First-principles data

| Crystal | System | Functional | Remark | log₁₀ of the reaction probability per gas-surface collision at 300 °C, without blocking by the layer |
|---|---|---|---|---|
| surface reaction N2H4* → NH2NH* + H* over Ru(0001) at a chd coverage of 1.3 per nm² | 1.59 nm² cell, chd: 1,3-cyclohexadiene | harmonic transition-state theory on r2SCAN+rVV10//rev-vdW-DF2 | the same calculation in rev-vdW-DF2 missed its lab check on clean surfaces' barriers; the search may have missed a lower arrangement of the layer; any barrier to entering the layer is left out | 0.0 |